[PET-OMat, on slabs that it relaxed and DFT didn't] KO3 (I4/mcm): ⟨γ⟩_Wulff (MLIP-only slab relaxation) = 0.16 J m⁻², Wulff area fraction of the predominant crystal form, from slabs optimized solely with a machine-learned interatomic potential = 73 %, flatness of the equilibrium crystal shape from slabs relaxed only with a machine-learned interatomic potential = 1, Wulff shape elongation (slabs relaxed with an MLIP only) = 1.12, equilibrium morphology sphericity from slabs optimized solely with a machine learning force field = 0.94